Computed values

r2SCAN+rVV10 run on RbUTeSe (R3m) finished: volume = 35.7 Å³ per atom
r²SCAN run on TiVMoIr (F-43m) finished: volume = 14.4 Å³ per atom
r²SCAN run on CoNi2Al4 (R-3m) finished: volume = 12.8 Å³ per atom
r²SCAN run on MgPt5Ge (P4/mmm) finished: volume = 15.8 Å³ per atom